First-principles data

According to r2SCAN meta-GGA, Ca2Pd3Ge2 (No. 12) has a DOS(E_F) of 0.26 per eV per atom.

According to r2SCAN meta-GGA, Nb4Ni2N (No. 227) has a DOS(E_F) of 0.58 per eV per atom.

According to r2SCAN meta-GGA, La2Ni6B (No. 166) has a DOS(E_F) of 0.31 per eV per atom.

According to r2SCAN+rVV10, La2MgRu (No. 63) has a DOS(E_F) of 0.72 per eV per atom.

According to r2SCAN meta-GGA, Ca2La2Pd3 (No. 166) has a DOS(E_F) of 0.71 per eV per atom.

At the r2SCAN+rVV10 level, EuGdSe2 (R-3m) shows a DOS(E_F) of 0.42 per eV per atom.

According to r2SCAN meta-GGA, CaRu2B2 (No. 15) has a DOS(E_F) of 0.41 per eV per atom.

At the r2SCAN meta-GGA level, Nb3CuAl3Si2 (No. 189) shows a DOS(E_F) of 0.51 per eV per atom.

According to r2SCAN meta-GGA, ScCuSi (P-62m) has a DOS(E_F) of 0.16 per eV per atom.

At the r2SCAN meta-GGA level, LaMg3 (No. 194) shows a DOS(E_F) of 0.90 per eV per atom.

According to r2SCAN meta-GGA, HfMn2B2 (No. 139) has a DOS(E_F) of 0.50 per eV per atom.

According to r2SCAN meta-GGA, NbRuPd (No. 63) has a DOS(E_F) of 0.71 per eV per atom.

At the r2SCAN meta-GGA level, BaAu3In4 (No. 123) shows a DOS(E_F) of 0.38 per eV per atom.

According to r2SCAN meta-GGA, Eu3Mg5Ge5 (No. 62) has a DOS(E_F) of 0.17 per eV per atom.

According to r2SCAN meta-GGA, Sc3Cu2Zn9 (No. 71) has a DOS(E_F) of 0.49 per eV per atom.

At the r2SCAN meta-GGA level, Sc3SbSe2 (No. 15) shows a DOS(E_F) of 0.52 per eV per atom.

At the r2SCAN meta-GGA level, Fe5SiB2 (No. 140) shows a DOS(E_F) of 0.52 per eV per atom.

According to r2SCAN meta-GGA, Mn2Co4Zn3 (No. 164) has a DOS(E_F) of 0.83 per eV per atom.

According to r2SCAN+rVV10, CaMn8S16 (No. 164) has a DOS(E_F) of 0.26 per eV per atom.

According to r2SCAN meta-GGA, FeAuAl2 (P4/mmm) has a DOS(E_F) of 0.40 per eV per atom.

At the r2SCAN meta-GGA level, La3Pd2Cu9 (No. 71) shows a DOS(E_F) of 0.38 per eV per atom.

At the r2SCAN meta-GGA level, NiPt (No. 10) shows a DOS(E_F) of 0.67 per eV per atom.

According to r2SCAN meta-GGA, Y3Rh9Ga3Si2 (P-62m) has a DOS(E_F) of 0.39 per eV per atom.

At the r2SCAN meta-GGA level, Rh3Cu5 (No. 65) shows a DOS(E_F) of 0.84 per eV per atom.

According to r2SCAN meta-GGA, AgHg6F12 (No. 148) has a DOS(E_F) of 0.074 per eV per atom.

At the r2SCAN meta-GGA level, LaMnSe3 (No. 62) shows a DOS(E_F) of 0.31 per eV per atom.

According to r2SCAN meta-GGA, Ba2Ag3InAl4 (P-4m2) has a DOS(E_F) of 0.51 per eV per atom.

At the r2SCAN meta-GGA level, Hf5PdSb3 (No. 193) shows a DOS(E_F) of 0.58 per eV per atom.

At the r2SCAN meta-GGA level, ZrNb2 (No. 139) shows a DOS(E_F) of 1.36 per eV per atom.

According to r2SCAN meta-GGA, SrPdCuGa2 (No. 119) has a DOS(E_F) of 0.39 per eV per atom.

According to r2SCAN meta-GGA, LaYSc (No. 129) has a DOS(E_F) of 1.35 per eV per atom.

According to r2SCAN meta-GGA, YAu2In4 (P21/m) has a DOS(E_F) of 0.28 per eV per atom.